Co4Y5 [C2/m]; r2SCAN meta-GGA; second-order elastic constant C11: 65.0 GPa; second-order elastic constant C12: 59.5 GPa; second-order elastic constant C13: 51.8 GPa; second-order elastic constant C22: 104 GPa; second-order elastic constant C23: 52.9 GPa; second-order elastic constant C33: 68.7 GPa
YPdAg2 [I4/mmm]; r2SCAN meta-GGA; unscreened Drude plasma energy: 4.71 eV; minimum unscreened ħω_p over polarizations: 3.96 eV; ħω of the lowest plasmon: 9.24 eV; LSPR quality factor −ε′/ε″ (λ = 633 nm): 0.02; opaque-surface solar absorptance α_sol: 47 %; visible light transmittance of a 10 nm film: 31 %
CuIrBa2N [P4/mmm]; r2SCAN+rVV10; number of 5p electrons per barium atom in filled states: 5.9; band center ε_5p − E_F of occupied Ba states: -13.67 eV; number of 5d electrons per iridium atom in filled states: 7.8; band center ε_5d − E_F of occupied Ir states: -2.83 eV; number of 3d electrons per copper atom in filled states: 9.9; band center ε_3d − E_F of occupied Cu states: -2.57 eV
Ni3MnLa2P4 [P-4m2]; r2SCAN meta-GGA; total magnetic moment per atom: 0.00 μB per atom
PdLiGeO4 [Imma]; r2SCAN meta-GGA; number of 2p electrons per oxygen atom in filled states: 5.0; O 2p-band center vs. VBM (occupied states): -4.27 eV
MnV2Se4 [C2/m]; r2SCAN shifted to the HSE06 gap; calculated E_onset − E_g: 0.08 eV; direct absorption edge (α = 10 μm⁻¹): 1.43 eV; α_direct at λ = 589 nm: 34 per μm; ideal solar cell efficiency η (thickness L = 0.5 μm, direct absorption): 30.9 %
ZrPu2K2Se6 [C2/m]; r2SCAN+rVV10; total magnetic moment per atom: 0.91 μB per atom
La6Ir3Te [P21/m]; r2SCAN meta-GGA; number of 5s electrons per tellurium atom in filled states: 1.7; band center ε_5s − E_F of occupied Te states: -11.83 eV; number of 5p electrons per tellurium atom in filled states: 4.5; band center ε_5p − E_F of occupied Te states: -3.53 eV
GaHgSeCl [P3m1]; r2SCAN+rVV10; principal EFG component V_zz at the Ga site: -5.51 ×10²¹ V/m²; Ga-site field-gradient asymmetry parameter: 0.00; absolute value of the nuclear quadrupole coupling constant of gallium: 22.8 MHz; highest nuclear quadrupole resonance frequency of gallium: 11.4 MHz; principal EFG component V_zz at the Se site: -12.2 ×10²¹ V/m²; Se-site field-gradient asymmetry parameter: 0.00
Sc2MgPd4Al [R-3m]; r2SCAN meta-GGA; number of 3d electrons per scandium atom in filled states: 1.8; band center ε_3d − E_F of occupied Sc states: -2.66 eV; number of 4d electrons per palladium atom in filled states: 9.4; band center ε_4d − E_F of occupied Pd states: -3.58 eV; number of 3p electrons per aluminum atom in filled states: 2.5; band center ε_3p − E_F of occupied Al states: -2.98 eV
Fe2PbCsBr8 [Cm]; r2SCAN+U+rVV10; E(VB) − E(VB−1) in the spin channel of the valence-band maximum: 0.38 eV
InPd6Ca2B [C2/m]; r2SCAN meta-GGA; optical dielectric constant (real part, 633 nm): -2.2; imaginary part of the relative permittivity at 633 nm: 23
LiSrN [P42/mmc]; r2SCAN meta-GGA; second-order elastic constant C11: 117 GPa; second-order elastic constant C12: 23.5 GPa; second-order elastic constant C13: 32.5 GPa; second-order elastic constant C33: 114 GPa; second-order elastic constant C44: 25.1 GPa; second-order elastic constant C66: 18.9 GPa
La6GeBi2Te3 [C2/m]; r2SCAN+rVV10; La–Ge nearest-neighbor distance: 3.06 angstrom; La–Bi nearest-neighbor distance: 3.24 angstrom; La–Te nearest-neighbor distance: 3.24 angstrom
Sc2CSb [R-3m]; r2SCAN meta-GGA; D(E_F): 0.27 per eV per atom
Ru3Zr2Sc [P-3m1]; r2SCAN meta-GGA; D(E_F): 0.28 per eV per atom
Au4InSn3 [P2/c]; r2SCAN meta-GGA; principal EFG component V_zz at the In site: 2.15 ×10²¹ V/m²; In-site field-gradient asymmetry parameter: 0.77; absolute value of the nuclear quadrupole coupling constant of indium: 40.1 MHz; highest nuclear quadrupole resonance frequency of indium: 6.35 MHz
InIrY2 [P4/mmm]; r2SCAN meta-GGA; lightness (L*): 74; colour parameter a*: 2; CIELAB b* (+ yellow, − blue): 1; C*: 2
NpSr2Rb3S6 [C2/m]; r2SCAN+rVV10; formation energy per atom: -1.87 eV atom⁻¹
Ga6Pd7Sc4 [Im-3m]; r2SCAN meta-GGA; second-order elastic constant C11: 191 GPa; second-order elastic constant C12: 96.8 GPa; second-order elastic constant C44: 72.6 GPa
HfP [R3m]; r2SCAN meta-GGA; 5d-projected local density of states at the Fermi level per eV per hafnium atom: 0.28; 3p-projected local density of states at the Fermi level per eV per phosphorus atom: 0.020
Sn2Hg3Ag4Se9 [P1]; r2SCAN+rVV10; B/G: 3.49; speed of sound (longitudinal): 2.66 km s⁻¹; transverse sound velocity: 1.21 km s⁻¹; average sound velocity: 1.36 km s⁻¹; T_D: 135 K; amorphous limit of the lattice thermal conductivity: 0.31 W/m-K
C10H8O2 [P-1]; r2SCAN+rVV10; average QTAIM charge of C: 0.17 e; average QTAIM charge of H: 0.09 e; average QTAIM charge of O: -1.22 e
IrSe2F [P3m1]; r2SCAN+rVV10; average Bader volume of Ir: 18.6 Å³; average Bader volume of Se: 21.7 Å³; average Bader volume of F: 17.4 Å³